Simulation summary

According to PBEsol, interstitial O at a high-Σ asymmetric grain boundary in bcc Mo (Σ75, (3 -4 0)/(2 -11 10), 52.2°) (site ranked 27 of 142 from the most stable by a learned potential, 0.67 solute atoms per nm²) (remark: not checked against measurements; the solute changed the boundary's structure) has a solute segregation energy with respect to the most stable solute site in bulk Mo (negative for attraction) of -2.52 eV.